{"compound": "pristine (110) facet of rutile-type TiO₂", "system": "Cl atom (in Cl3Si; bonded to Si, and to Ti of the surface; Cl-Si 2.11 Å, Cl-surface Ti 2.67 Å) of the adsorbed product of the step Si2Cl6 → SiCl3* + SiCl3* (SiCl3 = trichlorosilyl), surface coverage 0.87 nm⁻²", "method": "r²SCAN+rVV10", "remark": "the product may have lower forms", "Δz above the uppermost heavy atom of the adsorbate-free surface [Å]": 1.3}